crystal; symmetry; case; functional; remark; result; experimental value
In₄Al₂P₅As; P3m1, #156; -; WC; -; computed band gap 0.64 eV; -
BeHgZn₂S₃Se; Cm, #8; -; HSE; -; "density ρ 5.191 g/cc; mean nearest-neighbour (NN) spacing 2.296 angstrom; lattice constant a 14.37 angstrom; cell length b 3.864 angstrom; lattice parameter c 6.679 angstrom; conventional unit cell angle β 117.2 °"; -
CdSiO₃; Pnma, #62; -; r²SCAN; -; "density ρ 6.791 g/cc; mean nearest-neighbour (NN) spacing 1.899 angstrom; lattice constant a 5.078 angstrom; cell length b 7.171 angstrom; lattice parameter c 5.063 angstrom; mean Si-site bond distance (CN = 6) 1.821 angstrom"; CdSiO3 (orthorhombic): density 4.93 g/cm³ (298 K)
Ge2Bi2S5; P-3m1; -1.2% biaxial strain in the (0001) plane; HSE; -; computed band gap 1.05 eV; -
Heusler TiRu₂Al; Fm-3m, #225; -; r²SCAN; -; "density ρ 8.297 g/cc; mean nearest-neighbour (NN) spacing 2.621 angstrom; lattice constant a 6.053 angstrom; mean Ru-site bond distance (CN = 8) 2.621 angstrom"; -
InGa₂Al₂P₅; I-4m2, #119; -3% biaxial strain in the (001) plane; GGA-PBEsol; -; "lowest ω_opt(Γ) (< 0 if imaginary) 64.56 cm⁻¹; relative permittivity ε_r (electronic contribution, averaged over directions) 9.778; n_∞ (orientational average) 3.127"; -
CdZnSe2; Pna21; on the lattice of CdZnS2; HSE; -; "mean nearest-neighbour (NN) spacing 2.403 angstrom; mean Se-site bond distance (CN = 4) 2.451 angstrom"; -
Sn4Ge10SiC; P1; -2.25% biaxial strain in the (001) plane; HSE; -; computed band gap 0.17 eV; -
NiRuAl₃; Cmcm, #63; -; HSE; doubtful: it includes the strain energy of another functional's geometry; heat of formation -0.66 eV atom⁻¹; -
Fe₂Ir₂Pd₃; R3m, #160; -; HSEsol; -; net magnetization 1.25 μ_B/atom; -
Ag₂SnS₂Te; Cmc2₁, #36; +1.5% uniaxial strain along [100]; MACE-MPA-0 (machine-learned potential); -; volume per atom 28.0 Å^3/atom; -
Nb₂MoO₆; P-31m, #162; P-31m order with 67% unlike pairs; GGA-PBEsol; -; DOS within ~0.4 eV of E_F 0.669 states/eV per atom; -
TiZrVTe₆; Cm, #8; -0.8% biaxial strain in the (001) plane; HSE; -; computed band gap 0.00 eV; -
CuTlTe2; I-42d; -; SevenNet-0 (machine-learned potential); -; volume per atom 32.3 Å^3/atom; -
CsHS; P2₁/m, #11; -; HISS; -; computed direct band gap 4.694 eV; -
Cu₃NbO₄; I-42m, #121; -; MS1; -; volume per atom 12.5 Å^3/atom; -